DFT results

La2AgCu in Pmn21, (010) surface, 22.4 Å film by HSE -> electron work function 2.43 eV
ZnBeS2 in #122, (110) slab, t_film = 5.4 Å by MS0 -> EA 3.38 eV
WV2Si2 in #127, (100) slab, t_film = 12.9 Å by r2SCAN+SOC (remark: doubtful: it includes the strain energy of another functional's geometry) -> E_surf 2.50 J m-2
Hf2RuGe2 in P4/mbm, (100) surface, 12.8 Å film by r²SCAN -> electron work function 4.13 eV
W3VCN3 in #156, neutral N interstitial (N_i), 32-atom supercell by PBEsol+DMFT -> largest long-lived d-shell local moment in the paramagnetic state 0.046 μB, highest instantaneous on-site magnetic moment of the d electrons 1.712 μB
Zr2SSe3 in #31 by r2SCAN+D3(BJ) -> cell volume per atom 25.2 Å3/atom
Y6AsBi3Sb2 in #5 by TM -> average DOS within approximately ±0.4 eV of the Fermi level 0.172 states/eV per atom
ZrBi in P4/nmm by PET-OMAD-S (machine-learned potential) -> lowest optical phonon frequency at Γ (imaginary shown as negative) 69.77 cm-1
CuPt5 in #12 by r²SCAN -> theoretical Eg 0.00 eV
Al3CaGe in #1 by r2SCAN-L -> heat of formation -0.26 eV per atom
Ga3PAs2 in C2/m by MGGAC -> average DOS within approximately ±0.4 eV of the Fermi level 0.436 states/eV per atom
CrAuTe2 in #166 by GGA-PBEsol -> lowest optical phonon frequency at Γ (imaginary shown as negative) 50.85 cm-1
NbHf3N4 in #166, (11-20) slab, t_film = 6.3 Å by HSE -> theoretical Eg 0.00 eV
Sc2GeO2 in #139 by GGA-PBEsol -> average DOS within approximately ±0.4 eV of the Fermi level 0.266 states/eV per atom
Bi2SSe2 in #62 by GGA-PBEsol -> cell volume per atom 26.1 Å3/atom
LaPdNiSb2 in P4/nmm by GGA-PBEsol -> lowest optical phonon frequency at Γ (imaginary shown as negative) 25.38 cm-1
Sn2PtS5Se in Cm, sheet, 2 layers by rVV10 (remark: doubtful) -> EA 4.96 eV
c-elemental silicon, (311) slab, slab thickness 16.4 Å, H-passivated by HSE -> theoretical Eg 1.48 eV [measured: bulk Si (diamond, Fd-3m): band gap = 1.17 eV]
InAlN2 in P3m1 by DD-r2SCANH -> theoretical largest Eg near the Fermi energy 2.411 eV, theoretical HOMO-LUMO gap 2.411 eV [measured: Al0.5In0.5N (alloy, wurtzite, P63mc): optical gap = 2.56 eV (film, sputtered on sapphire, degenerate n-type 10^20-10^21 cm-3, Burstein-Moss shifted)]
CaY2Pd in P4/mmm, (110) surface, 5.0 Å film by GGA-PBEsol -> average DOS within approximately ±0.2 eV of the Fermi level 1.078 states/eV per atom
Mo2Ti2SeTe7 in #156, P substitutional on Te (PTe) (site 2 of 7), 1 out of 21 by r2SCAN+rVV10 -> lattice parameter a 3.609 angstrom, c 27.69 angstrom, average distance from the dopant site to its 3 nearest neighbors 2.409 angstrom, volume change per atom 0.012 %
Ga6In2AsPSb6 in #44 by r²SCAN -> heat of formation -0.26 eV per atom
TaNb6Ru7 in P-1 by HSEsol -> average DOS within approximately ±0.4 eV of the Fermi level 0.263 states/eV per atom
GaInSe2 in #25 by rVV10 -> B0 29 GPa
Cu5AgPt4 in #123 by PET-MAD-S 1.6 (machine-learned potential) -> B0 167 GPa
Ni5Pd2Co in #71 by r2SCAN+rVV10 -> total magnetic moment per atom 0.78 μB per atom
CrSi2-type tantalum digermanide, (11-20) slab, t_film = 6.6 Å by DFT-LDA -> electron work function 4.50 eV
AlInAg2Pd2Zr2 in #115, Sn substitutional on In (SnIn), 1 out of 4 by HSE12s -> average DOS within approximately ±0.4 eV of the Fermi level 0.299 states/eV per atom
WMo3Zr2O16 in #1 by r²SCAN -> average nearest-neighbor distance around W (CN = 5) 1.884 angstrom
NbTaC2 in #129 by GGA-PBEsol -> B0 333 GPa
Y3GeTe2 in Immm, (100) surface, 8.4 Å film by GGA-PBEsol -> E_surf 1.10 J m-2
WSTe in #6 by HSE06+D3 -> cell volume per atom 21.5 Å3/atom